Simulation summary

Task: estimate the r²SCAN+U result for ditungsten trioxide (W$_{2}$O$_{3}$) (space group R$\bar{3}$c, #167).
Answer: net magnetization 0.0 μB per atom

Q: What does DFT-r2SCAN give for CuSc2TaN4 (space group P63/mmc)?
A: The net magnetization is 0.0 μB per atom.

Task: estimate the DFT-PBEsol result for Be1 Co2 Ti1 (space group Fm$\bar{3}$m, #225).
Answer: net magnetization 0.0 μB per atom

Q: What does DFT-r2SCAN give for Ga2 S5 Sr1 Zn1 (space group P2$_{1}$, #4)?
A: The net magnetization is 0.0 μB per atom.